Ti3MoSi4C8 in R3m, rhombohedral (at 6 GPa) was studied in r2SCAN, where its a equals 3.132 Å, its lattice parameter c equals 64.13 Å, its density equals 4.096 g/cm^3, its ⟨dNN⟩ equals 1.916 Å, its shortest Si nearest-neighbour distance equals 1.864 Å and its largest Si–ligand distance in the first coordination shell equals 1.929 Å.
Within r2SCAN, Ba6Zn2CdIn3 in Immm (remark: doubtful: the k-mesh, or the interpolation on it, may be too coarse) is found to have an a of 5.942 Å, a cell parameter along the b axis of 8.433 Å and a lattice parameter c of 17.82 Å.
Within r2SCAN, the Cu-Sn compound Cu7Sn3 in C2/m, monoclinic is found to have an a of 14.32 Å, a cell parameter along the b axis of 3.904 Å, a lattice parameter c of 5.445 Å, a density of 8.944 g/cm^3, a ⟨dNN⟩ of 2.657 Å and a conventional-cell β of 102.4 deg.
OCl2 in I41/amd, tetragonal (at 1 GPa) was studied in HSE06+D3, where its a equals 7.572 Å, its lattice parameter c equals 9.291 Å, its density equals 2.167 g/cm^3, its ⟨dNN⟩ equals 1.680 Å, its shortest O nearest-neighbour distance equals 1.680 Å and its largest O–ligand distance in the first coordination shell equals 1.680 Å.
Within r2SCAN, the Sc-Au-In compound ScAuIn5 in P4/mmm, tetragonal is found to have an a of 4.752 Å, a lattice parameter c of 7.259 Å, a density of 8.267 g/cm^3, a ⟨dNN⟩ of 2.934 Å, a shortest Au nearest-neighbour distance of 2.851 Å and a largest Au–ligand distance in the first coordination shell of 2.851 Å.
RbMgBiCl6 (rubidium magnesium bismuth chloride) in P312, trigonal (at 3 GPa) was studied in HSE06, where its a equals 6.769 Å, its lattice parameter c equals 6.362 Å, its density equals 3.496 g/cm^3 and its ⟨dNN⟩ equals 2.568 Å.
NdAlSi2 (neodymium aluminum silicide) in P-3m1, trigonal (+1.6% biaxial strain in the (0001) plane) was studied in PBEsol, where its a equals 4.160 Å, its lattice parameter c equals 10.86 Å, its density equals 4.638 g/cm^3, its ⟨dNN⟩ equals 2.603 Å, its shortest Nd nearest-neighbour distance equals 3.003 Å and its largest Nd–ligand distance in the first coordination shell equals 3.459 Å.
Within r2SCAN, the Ru-Co-Al compound Ru2CoAl2 in I4/mmm, tetragonal is found to have an a of 3.080 Å, a lattice parameter c of 14.03 Å, a density of 7.863 g/cm^3 and a ⟨dNN⟩ of 2.530 Å.
Within r2SCAN, CaCuO2 (calcium copper oxide) in P21/m, monoclinic (at 6 GPa) is found to have an a of 3.391 Å, a cell parameter along the b axis of 4.356 Å, a lattice parameter c of 6.609 Å, a density of 4.832 g/cm^3, a ⟨dNN⟩ of 1.944 Å and a shortest Cu nearest-neighbour distance of 1.845 Å.
Cu3AsSe4 in I-42m (+0.5% biaxial strain in the (110) plane) was studied in r2SCAN, where its a equals 5.568 Å, its lattice parameter c equals 11.11 Å, its density equals 5.605 g/cm^3, its ⟨dNN⟩ equals 2.397 Å, its shortest Se nearest-neighbour distance equals 2.384 Å and its largest Se–ligand distance in the first coordination shell equals 2.462 Å. In experiments on unstrained Cu3AsSe4 (I-42m), the density is 5.61 g/cm³. In experiments on unstrained Cu3AsSe4 (tetragonal, sphalerite-like, I-42m), a = 5.57, c = 10.957 Å.
Within r2SCAN, rock-salt TaC is found to have an a of 4.468 Å, a density of 14.37 g/cm^3, a ⟨dNN⟩ of 2.234 Å, a shortest C nearest-neighbour distance of 2.234 Å and a largest C–ligand distance in the first coordination shell of 2.234 Å. In the lab, it shows a = 4.455 Å (face-centred cubic) and a density of 14.65 g/cm³ (NaCl type, X-ray).
Within r2SCAN, the Nb-Ru-Co compound Nb2RuCo3 in R-3m, rhombohedral (+1.5% biaxial strain in the (0001) plane) is found to have an a of 4.839 Å, a lattice parameter c of 11.88 Å, a density of 9.586 g/cm^3, a ⟨dNN⟩ of 2.557 Å, a shortest Nb nearest-neighbour distance of 2.829 Å and a largest Nb–ligand distance in the first coordination shell of 2.978 Å.